Calculations on InP (space group F4̄3m) (under a constant hydrostatic tension of 2 GPa, in shear on (111) along [11-2], other stresses relaxed, stress and strain counted from the hydrostatic state) with r²SCAN yield a strain enthalpy ΔH at shear strain γ = 21% of 79.7 meV/atom, a strain enthalpy ΔH at shear strain γ = 24.5% of 104.4 meV/atom, a strain enthalpy ΔH at shear strain γ = 28% of 131.0 meV/atom, a strain enthalpy ΔH at shear strain γ = 31.5% of 159.3 meV/atom, a strain enthalpy ΔH at shear strain γ = 35% of 188.9 meV/atom and a strain enthalpy ΔH at shear strain γ = 38.5% of 219.5 meV/atom.